According to r²SCAN, ordered ZnIn2Se3.75S0.25 (P3m1) has a bulk modulus K of 37 GPa.
At the G₀W₀@r2SCAN level, SmTiO2N (Pc) (remark: 4f levels left out) shows a minimum direct G0W0 band gap (r2SCAN starting point) of 3.33 eV and a ΔEg (direct minus fundamental, G0W0 from r²SCAN) of 0.14 eV.
According to r²SCAN, ScRu4Ga4 (I4mm) has a theoretical density of 9.37 g/cm^3, an atomization energy per atom of 4.92 eV per atom and a total density of states (TDOS) at EF of 0.528 per eV per atom.
According to SCAN, InIr2O6 (Cmmm) has a theoretical density of 9.67 g/cm^3 and a total density of states (TDOS) at EF of 0.24 per eV per atom.
According to r²SCAN, Ti2MnCu2Zn2 (I4/mmm) has a theoretical density of 7.26 g/cm^3, a decomposition energy ΔEd (compound minus competing phases) of 70 meV/atom, an atomization energy per atom of 3.47 eV per atom and a total density of states (TDOS) at EF of 0.41 per eV per atom.
At the DD-RSH-CAM with spin-orbit coupling level, MgZnGaS3Cl (Pc) shows a computed DD-RSH-CAM minimum direct gap minus fundamental gap of 0.00 eV.
According to r2SCAN+rVV10, KLa3In2Te3 (P3m1) has a theoretical density of 5.73 g/cm^3, a decomposition energy ΔEd (compound minus competing phases) of 0 meV/atom, an atomization energy per atom of 4.35 eV per atom and a total density of states (TDOS) at EF of 0.26 per eV per atom.
According to r²SCAN, Ca2Th2C5 (Pbam) has a formation energy of -0.2 eV per atom.